{"formula": "SSeZr", "sg": "P3m1, No. 156", "xc": "the RPA on formation and cohesion (on PBEsol's orbitals)", "cohesive energy in the random-phase approximation [eV per atom]": 5.26}
{"formula": "N5Ti4", "sg": "I4/m, No. 87", "xc": "the RPA on formation and cohesion (on PBEsol's orbitals)", "cohesive energy in the random-phase approximation [eV per atom]": 6.10}
{"formula": "YPdTl", "sg": "P-62m", "xc": "the RPA on formation and cohesion (on PBEsol's orbitals)", "cohesive energy in the random-phase approximation [eV per atom]": 3.97, "RPA formation energy [eV per atom]": -0.74}
{"formula": "YAl", "sg": "Pm-3m", "xc": "the RPA on formation and cohesion (on PBEsol's orbitals)", "cohesive energy in the random-phase approximation [eV per atom]": 4.09, "RPA formation energy [eV per atom]": -0.47}